First-principles data

compound	space group	case	method	mean NN distance [Å]	shortest Nd nearest-neighbour distance [Å]	d_max from Nd to its first coordination shell [Å]
Nd2SbO2	I4/mmm	+2% biaxial strain in the (110) plane, other dimensions held	DFT (PBE)	2.584	2.319	2.319